DFT results

Compound	Symmetry	Functional	Remark	Energy of mixing ΔE$_{mix}$ (reference states: CaMn$_{2}$O$_{8}$ and CaRe$_{2}$O$_{8}$, both in space group P$\bar{3}$m1) [meV/atom]
monoclinic Ca$_{2}$MnRe$_{3}$O$_{16}$	Cm	GAM	doubtful: it includes the strain energy of another functional's geometry	0.021